Computed values

surface-bound Al(CH3CH(CH2)CH3)(CH3O) on Al3Ta (110), Al-terminated was studied in rev-vdW-DF2, where its d_min(Al–Ta), adsorbate Al to surface Ta equals 2.71 angstrom, its shortest adsorbate-surface Al-Al bond length equals 2.81 angstrom, its d_min(O–Al), adsorbate O to surface Al equals 1.89 angstrom, its Al-C bond length of the adsorbed species equals 1.99 angstrom, its adsorbate C–C bond length equals 1.53 angstrom and its Al-O bond length of the adsorbed species equals 1.86 angstrom.
AlMe2Cl adsorbed on bare θ-TaN(0001), ending in Ta (coverage 1.12 × 10¹⁴ cm⁻², molecular state) was studied in r2SCAN+rVV10 (remark: the surface is metastable, as it has a lower form; at best metastable, as a reacted form is lower in r2SCAN+rVV10), where its d_min(Al_ads-Ta_surf) equals 2.73 angstrom, its d_min(C_ads-Ta_surf) equals 2.68 angstrom, its d_min(Cl_ads-Ta_surf) equals 2.60 angstrom, its d_min(H_ads-Ta_surf) equals 2.21 angstrom, its largest change in Al-Cl bond length on adsorption equals 0.137 angstrom and its largest change in Al-C bond length on adsorption equals 0.049 angstrom.